First-principles data

* C1 Ti1(0001) surface in P63/mmc, 4.3 Å film: DFT-PBE surface energy 1.61 J/m² [expt.: C1 Ti1 (Fm-3m): mean surface energy = 1.19 J/m² (polycrystal)]